Calculated properties

A (001) slab of VFe5CoPd (space group P4/mmm) was studied in r²SCAN, where its surface energy equals 2.05 J/m². Within G₀W₀@r²SCAN (with r²SCAN's spin-orbit coupling added), PbTi2O6 (space group C2/m) is found to have a theoretical least direct gap by G0W0 with spin-orbit coupling of 2.44 eV and a theoretical excess of the least direct gap over the band gap by G0W0 with spin-orbit coupling of 0.18 eV. Within r²SCAN+rVV10, Ti2InO (space group P63/mmc) is found to have a theoretical band gap of 0.00 eV. A (110) slab of Ca3Al2Te2O12 (space group I41/acd) was studied in r²SCAN (remark: perhaps lowered by a distortion), where its surface energy equals 1.18 J/m². Within r²SCAN, SrSnTe2 (space group Pmn21) is found to have a density of 5.36 g/cm³, an energy above competing phases of 29 meV/atom and a cohesive energy of 3.52 eV/atom. Within r²SCAN+rVV10, CsPaN2 (space group R-3m) is found to have a magnetic moment of 0.00 μB per atom. The (130) surface of Ba8Hf3Sb4O24 (space group Cmmm) was studied in r²SCAN, where its surface energy equals 1.18 J/m². The (110) surface of AgCuMgSiS4 (space group I-4) (slab: large) was studied in the study of adsorption in HSE06+D4 (starting from r²SCAN's structures), where its adsorption energy of N2 by HSE06+D4 equals -0.60 eV.